adsorbed C atom on Al3Sc(111) with mixed Al–Sc termination, carbon coverage of 1.1 nm⁻², most stable position by rev-vdW-DF2 -> shortest C–Sc distance 2.43 Å